Calculated properties

With r²SCAN+rVV10, we obtain for an O atom (in O2; bonded to O) of reacted O3 (split into O (on N) and O2 (on Si)) on amorphous Si3N4 with 4.3 F and 4.3 NH per nm² (coverage 0.86 per nm²) (remark: one small patch, and a learned potential made the glass; the surface is metastable, as it has a lower form; other products may be lower) a bond length O-O of 1.38 Å and a height above the adsorbate-free surface's top heavy atom of 0.6 Å.